r2SCAN gives MnCr2WO8 (#65) a volume of 10 Å³ per atom.

LDA gives Ca2Cu2Ga (Immm) a volume of 19 Å³ per atom.

PET-MAD-S 1.6 (machine-learned potential) gives ordered ZnSe0.2Te0.8 (#8) a volume of 27 Å³ per atom.

r2SCAN gives Fe2IrAl3 (#123) a volume of 12 Å³ per atom.